First-principles data

With one-shot HSE06 on r²SCAN+rVV10 orbitals and geometries, we obtain for a free-standing (210) film of 8 cation layers cut from antipolar orthorhombic (Pbca) HfO2 (indexed on a 10.0 × 5.2 × 5.0 Å cell, with 6 H2O taken up on each face per 73 Å² cell) (remark: this method missed its lab check; sensitive to the arrangement of H; the k-mesh can miss a band edge) an ionization energy from the bulk VBM averaged over both surfaces of 7.14 eV. Calculations on an unsupported (100) nanosheet comprising 8 cationic layers of t-Hf0.5Zr0.5O2 (P42/nmc) (top and bottom each with 1 replacement(s) of one O by 2 Cl per 37 Å² cell, alternating atomic layers of Hf and Zr, (hkl) in the 3.6 × 3.6 × 5.2 Å setting) with r²SCAN+rVV10 (remark: the same calculation in HSE06 missed its lab check; the k-mesh can miss a band edge) yield an ionization energy from the bulk VBM averaged over both surfaces of 9.00 eV. With one-shot HSE06 on r²SCAN+rVV10 orbitals and geometries, we obtain for a free-standing (101) film of 5 cation layers cut from polar orthorhombic (Pca21) ZrO2 (polar axis c, bare) (remark: this method missed its lab check; it may have no barrier to the lower form; only metastable; the k-mesh can miss a band edge) an ionization energy (IE) from the bulk VBM at the face with positive polarization charge of 6.53 eV and a depth of the bulk valence band maximum below the vacuum level of the negative polar face of 7.92 eV.